DFT results

Pd3SnO8 (Pm), elements: metals
functional: r2SCAN
formation energy E$_{f}$ of the most favorable swap defect between two different elements: -0.06 eV